First-principles data

Calculations on LiAlS₂ [#26] with r2SCAN+rVV10 yield a density of 2.09 g/cm³, an energy above competing phases of 11 meV/atom and a cohesive energy of 4.34 eV/atom. With r2SCAN+rVV10, we obtain for K₃Ag₃Bi₂ [#166] a density of 5.75 g/cm³, an energy above competing phases of 6 meV/atom and a cohesive energy of 2.48 eV/atom. With DFT (r2SCAN), we obtain for ScCrB₄ [#55] a density of 4.32 g/cm³, a cohesive energy of 6.12 eV/atom and a states at Fermi level of 0.04 per eV per atom. Calculations on LaGaAl [#187] with DFT (PBEsol) yield a density of 5.49 g/cm³ and a states at Fermi level of 0.56 per eV per atom. With r2SCAN+rVV10, we obtain for RbTlTe [#198] a density of 5.41 g/cm³, an energy above competing phases of 73 meV/atom and a cohesive energy of 2.62 eV/atom. Calculations on Li₅Ni₈Al₅O₁₈ [#12] with r2SCAN+U yield a density of 4.96 g/cm³ and an energy above competing phases of 10 meV/atom. With DFT (r2SCAN), we obtain for Cs3SrTlSn3 [Cc] a density of 4.80 g/cm³, an energy above competing phases of 106 meV/atom and a cohesive energy of 2.32 eV/atom. With r2SCAN+U+rVV10, we obtain for MnMoI₆ [#149] a density of 5.35 g/cm³, an energy above competing phases of 57 meV/atom and a states at Fermi level of 0.72 per eV per atom. With DFT (r2SCAN), we obtain for PbO₂ [#164] (treated as non-magnetic) a density of 8.73 g/cm³ and a cohesive energy of 3.65 eV/atom. Experiment gives PbO2 (P42/mnm) a cohesive energy of 970.7 kJ/mol (298.15 K, atomisation enthalpy at 298 K). Experiment gives PbO2 (β, P42/mnm) a density of 9.375 g/cm³ (single crystal). With DFT (r2SCAN), we obtain for LaHf₂Zn₉ [#166] a density of 8.91 g/cm³, an energy above competing phases of 10 meV/atom, a cohesive energy of 2.80 eV/atom and a states at Fermi level of 0.48 per eV per atom. With r2SCAN+U+rVV10, we obtain for VIBr2 [P-1] a density of 4.63 g/cm³ and an energy above competing phases of 16 meV/atom. With r2SCAN+U, we obtain for SrCrVO₅ [#15] a density of 4.37 g/cm³. With DFT (r2SCAN), we obtain for La₂MgPtO₆ [#14] a density of 7.89 g/cm³, an energy above competing phases of -61 meV/atom and a cohesive energy of 5.98 eV/atom. With r2SCAN+rVV10, we obtain for Tl₅Nb₂S₄Cl₉ [#71] a density of 5.37 g/cm³, an energy above competing phases of -8 meV/atom and a cohesive energy of 3.73 eV/atom. Calculations on Ba2CrOsO6 [R-3m] with DFT (r2SCAN) yield a density of 7.61 g/cm³, an energy above competing phases of 10 meV/atom and a cohesive energy of 5.67 eV/atom. With DFT (r2SCAN), we obtain for GdTa₅Os₄ [#83] a density of 17.76 g/cm³, a cohesive energy of 7.91 eV/atom and a states at Fermi level of 0.27 per eV per atom. Calculations on CuNiMnO₄ [#74] with r2SCAN+U yield a density of 5.68 g/cm³, an energy above competing phases of 48 meV/atom and a states at Fermi level of 0.26 per eV per atom. Calculations on Pb₂PtO₆ [#58] (treated as non-magnetic) with DFT (r2SCAN) yield a density of 9.10 g/cm³ and a cohesive energy of 3.97 eV/atom. With DFT (LDA), we obtain for PbHfS₃ [#62] a density of 7.25 g/cm³. In the lab, it shows a density of 6.84 g/cm³ (orthorhombic, X-ray density). Calculations on YMn₄B [#191] with DFT (r2SCAN) yield a density of 6.05 g/cm³, a cohesive energy of 4.03 eV/atom and a states at Fermi level of 0.826 per eV per atom. With DFT (r2SCAN), we obtain for KCuGaF₆ [#113] a density of 3.89 g/cm³, an energy above competing phases of 35 meV/atom and a cohesive energy of 4.02 eV/atom. With DFT (PBE), we obtain for double perovskite Ba₂NdMoO₆ [#87] a density of 6.40 g/cm³, an energy above competing phases of 9 meV/atom and a states at Fermi level of 0.37 per eV per atom. Calculations on SrCa₂Zn₃Pb₃ [#156] with DFT (r2SCAN) yield a density of 6.82 g/cm³, an energy above competing phases of 40 meV/atom, a cohesive energy of 2.55 eV/atom and a states at Fermi level of 0.31 per eV per atom. Calculations on Cs₂InSbCl₆ [#148] with DFT (r2SCAN) yield a density of 3.40 g/cm³, an energy above competing phases of 128 meV/atom and a cohesive energy of 2.97 eV/atom. Calculations on LiMn8Ge3 [Imm2] with DFT (r2SCAN) yield a density of 6.64 g/cm³, a cohesive energy of 3.41 eV/atom and a states at Fermi level of 0.409 per eV per atom. With DFT (r2SCAN), we obtain for NaCaPt₂P₂ [#26] a density of 7.27 g/cm³, a cohesive energy of 4.54 eV/atom and a states at Fermi level of 0.32 per eV per atom. Calculations on NiTeO₄ [#14] with DFT (r2SCAN) yield a density of 6.33 g/cm³, an energy above competing phases of -55 meV/atom and a cohesive energy of 4.17 eV/atom. With DFT (r2SCAN), we obtain for CrN [F-43m] a density of 5.18 g/cm³, an energy above competing phases of 194 meV/atom, a cohesive energy of 4.81 eV/atom and a states at Fermi level of 0.31 per eV per atom. When CrN (B1, Fm-3m) is measured, the density is 6.1 g/cm³ (X-ray density). When CrN (rock-salt, Fm-3m) is measured, the cohesive energy is 5.15 eV per atom. With DFT (PBE), we obtain for PdBi [#191] a density of 11.00 g/cm³, an energy above competing phases of 127 meV/atom, a cohesive energy of 3.30 eV/atom and a states at Fermi level of 0.58 per eV per atom. In the lab, PdBi (sobolevskite, P63/mmc) shows a density of 11.88 g/cm³ (X-ray density). Calculations on Li₉Mg₃Ir₄ [#221] with DFT (r2SCAN) yield a density of 6.91 g/cm³, a cohesive energy of 3.03 eV/atom and a states at Fermi level of 0.36 per eV per atom. Calculations on TlCaHfF₇ [#63] with DFT (r2SCAN) yield a density of 5.69 g/cm³, an energy above competing phases of -2 meV/atom and a cohesive energy of 5.41 eV/atom. With r2SCAN+rVV10, we obtain for PrI₂Br [#63] a density of 5.42 g/cm³ and an energy above competing phases of 5 meV/atom.